When tetragonal CdZnTe2(112) [zincblende (110)] covered by monoclinic As2Se3(010) is calculated with r²SCAN+rVV10 with HSE06 band edges, the valence-band edge of the film above that of the substrate is -0.69 eV and the conduction-band edge of the film above that of the substrate is -0.25 eV.